Computed values

| Crystal | Case | Functional | Remark | Electric quadrupole coupling constant C_Q of the O-17 nucleus [MHz] |
|---|---|---|---|---|
| glassy InGaZnO4 | O atom (bonded to 2 Ga and 1 Zn; 2.87 Å from the defect) at an O vacancy holding one H (charge -1; as H on metal; the missing O was bonded to 1 In, 1 Ga and 2 Zn; nearest metals Ga at 2.0 Å, In at 2.1 Å, Zn at 2.3 Å, Zn at 2.4 Å and In at 3.6 Å) | LAK on r²SCAN geometries | such values missed their lab check; a learned potential made the glass; it may ionize in a larger cell; metals trap two of the electrons, and in HSE06 such forms are almost never as stable as charge +1; the sign means little, as η is near 1 | -3.70 |